When Si: the Si(001) surface with 1 Ge, 4 O and 1 H added, and 1 Si removed, structure 83ded9 is calculated with PBEsol, the energy from the start is -0.66 eV.
When AlN: AlN with 5 N added, in charge state +2, structure 628b85 is calculated with r2SCAN, the energy from the start is -0.16 eV.
When MoS2: monolayer MoS2 with 1 Cl and 1 H added, and 1 S removed, structure 8d2682 is calculated with PBEsol, the energy from the start is 0.44 eV.
We ran PBEsol on HfO2: monoclinic HfO2 with 1 O and 1 H added, in charge state +1, structure 46d064 and found that its energy from the start is 0.15 eV.
We ran r2SCAN on Cu: the Cu(100) surface with 1 O and 1 H added, structure 8060dd and found that its energy from the start is -0.41 eV.
When SiC: 4H-SiC with 1 N and 1 H added, structure 61be7c is calculated with PBEsol, the energy from the start is -1.14 eV.
When SiO2: α-quartz with 1 F, 2 Ge and 2 O added, and 2 Si removed, in charge state −1, structure 7eeeb1 is calculated with PBEsol, the energy from the start is -2.60 eV.
When GaAs: GaAs with 2 N and 1 O added, and 1 As removed, in charge state +1, structure ec0346 is calculated with PBEsol, the energy from the start is 0.08 eV.
We ran r2SCAN on GaN: GaN with 1 In, 2 N and 1 Si added, and 2 Ga removed, in charge state +1, structure d4c79b and found that its energy from the start is -2.69 eV.
We ran r2SCAN on Al2O3: the α-Al2O3(0001) surface with 1 O and 3 H added, structure 0e752b and found that its energy from the start is -2.89 eV.
We ran PBEsol on In2O3: In2O3 with 1 F and 2 H added, structure dec827 and found that its energy from the start is 0.00 eV.
We ran PBEsol on InP: InP with 1 Mg, 1 P and 1 Zn added, and 2 In removed, in charge state −1, structure 3b5b6f and found that its energy from the start is -0.36 eV.